[r²SCAN] LaPd4ZnAl2 [R-3m]: zinc 3d occupation number per atom = 10, centre of gravity of the occupied Zn 3d states with respect to the Fermi energy = -7.71 eV, aluminum 3p occupation number per atom = 2.3, centre of gravity of the occupied Al 3p states with respect to the Fermi energy = -3.28 eV
[r²SCAN] SrRhZn2 [R-3m]: density of states at the Fermi energy = 0.42 per eV per atom